Calculations on the complex formed by a substitutional Ge impurity at the Ga site and a substitutional Mn impurity at the Ga site in gallium nitride GaN (charge 0, spin 5/2, about C1 symmetry, nucleus: Ga with 4 N at 1.89 to 2.01 Å, 3.18 Å from the atom with the most spin) with PBEsol on HSE06 geometries yield a nuclear quadrupole coupling constant (NQCC) of gallium-69 of 18.3 MHz and a spin-up minus spin-down electron count in the atom's Voronoi cell of 0.016 electrons.